Computed values

HSE gives Zr-site Ir (Ir(Zr)) in monoclinic zirconia (charge +1, spin 1, about C1 symmetry, nucleus: Zr with 7 O at 2.04 to 2.39 Å, 3.37 Å from the atom with the most spin) (remark: not checked against measurements; the ground state is unsure) a CQ(⁹¹Zr) of -29.0 MHz and an EFG asymmetry parameter η of 0.51.